Calculated properties

Task: estimate the SevenNet-0 (machine-learned potential) result for PbSrHf2O6 [P4/mmm] (remark: without LO-TO splitting).
Answer: highest zone-center phonon frequency 760 cm⁻¹